cubic boron arsenide [F4̄3m], N at an interstitial site; DD-RSH-CAM (remark: a lower state may be missing; this method missed its lab check); most positive thermodynamically stable charge state 1 e; lowest stable charge state -1 e
zircon (ZrSiO₄), Na at an interstitial site; hybrid DFT (HSE06) (remark: a lower state may be missing; the carriers may be the host's own; a further charge may be stable; this method missed its lab check); most positive thermodynamically stable charge state 1 e; lowest stable charge state 0.00 e
ordered In₀.₁₂₅Al₀.₈₇₅N [Cm], Ti on the Al site, alloy with ordered site occupancy, 4b crystallographic site with 4 adjacent nitrogen atoms, 1.90 Å away on average; r2SCAN with HSE06 band edges (remark: this method missed its lab check); most positive thermodynamically stable charge state 1 e; lowest stable charge state 0.00 e
rhombohedral antimony(III) telluride [R3̄m], Ta on the Sb site; r2SCAN+rVV10 with HSE06 band edges (remark: a further charge may be stable; this method missed its lab check); most positive thermodynamically stable charge state 2 e; lowest stable charge state 0.00 e
wurtzite cadmium selenide [P6₃mc], C on the Se site; hybrid DFT (HSE06) (remark: a charge may not be stable); most positive thermodynamically stable charge state 3 e; lowest stable charge state -2 e
ferroelectric orthorhombic zirconium dioxide, Mn at an interstitial site; r2SCAN with HSE06 band edges (remark: a lower state may be missing; a further charge may be stable); most positive thermodynamically stable charge state 4 e
beta-gallium(III) oxide [C2/m], Nb on the Ga site, 4i Wyckoff site, 6 O neighbours, mean distance 2.00 Å; DD-RSH-CAM (remark: a lower state may be missing; a further charge may be stable); most positive thermodynamically stable charge state 2 e; lowest stable charge state 0.00 e
gallium(III) nitride, Sb on the Ga site; r2SCAN with HSE06 band edges (remark: a further charge may be stable); most positive thermodynamically stable charge state 2 e; lowest stable charge state 0.00 e
indium gallium zinc oxide [R3m], Hf on the Zn site; r2SCAN with HSE06 band edges (remark: a further charge may be stable); most positive thermodynamically stable charge state 2 e; lowest stable charge state 0.00 e
ferroelectric LN [R3c], Y on the Li site; hybrid DFT (HSE06) (remark: a further charge may be stable); most positive thermodynamically stable charge state 2 e; lowest stable charge state 0.00 e
2H-molybdenum ditelluride [P6₃/mmc], Nb on the Mo site; DD-RSH-CAM (remark: this method missed its lab check); most positive thermodynamically stable charge state 0.00 e; lowest stable charge state -1 e
trigonal tellurium, substitutional N impurity; r2SCAN+rVV10 with HSE06 band edges (remark: this method missed its lab check); most positive thermodynamically stable charge state 0.00 e; lowest stable charge state -1 e
zinc telluride, Na at an interstitial site; DD-RSH-CAM (remark: a lower state may be missing; this method missed its lab check); most positive thermodynamically stable charge state 1 e; lowest stable charge state 0.00 e
zinc-blende boron phosphide [F4̄3m], S on the P site; r2SCAN with HSE06 band edges (remark: a further charge may be stable; this method missed its lab check); most positive thermodynamically stable charge state 1 e; lowest stable charge state 0.00 e
beta-molybdenum disilicide, As on the Si site; r2SCAN with HSE06 band edges (remark: a further charge may be stable; this method missed its lab check); most positive thermodynamically stable charge state 1 e; lowest stable charge state 0.00 e
HfZrO4 [Cmmm], Au on Zr's site; r2SCAN with HSE06 band edges; most positive thermodynamically stable charge state 1 e; lowest stable charge state -3 e